crystal & space group & theory & result \\
\hline
BiMg$_{30}$NiO$_{32}$ (bismuth magnesium nickel oxide) & #47 & r2SCAN+U & computed band-gap energy (incl. SOC) 0.78 eV \\
orthorhombic Sr₄CoTaO₈ & Cmmm & DFT-HSE06 & computed lowest direct bandgap 3.80 eV; computed band-gap energy (incl. SOC) 3.79 eV \\
PbPdUO$_{6}$ (lead palladium uranium oxide) & #163 & DFT-r2SCAN & cell volume per atom 15 Å³/atom \\
Na$_{2}$UTi$_{2}$Te$_{6}$ (sodium uranium titanium telluride) & #12 & r2SCAN+rVV10 & nearest-neighbour bond length d(Ti–Te) 2.84 angstrom; nearest-neighbour bond length d(U–Te) 3.04 angstrom; nearest-neighbour bond length d(Na–Te) 3.15 angstrom \\